Calculated properties

1. NH2O⁻-induced splitting of GeH(SiH3)(OH)-SiH3 (SiGe model cluster) at its Ge–Si bond under aqueous conditions, microsolvated by 3 extra waters, 1 mol/L etchant, associative route, not the most favorable path found: r2SCAN-D4/SMD//B3LYP-D4 (remark: this method missed its lab check; rough, as a constrained structure stands in for a saddle; ωB97M-V's barriers for Ge and SiGe are far above those from measured etch rates) Gibbs energy barrier at 25 °C (largest rise from the reactants or any minimum reached first) 92.5 kJ/mol